| formula | space group | case | theory | result |
|---|---|---|---|---|
| Pb2FeWO6 | Fm-3m | with the lattice vectors of Ba2FeWO6 | r²SCAN | total magnetic moment per atom 0.4 μB/atom |
| Ta4GaZnC2 | P-6m2 | - | HSE | calculated bandgap 0.0 eV |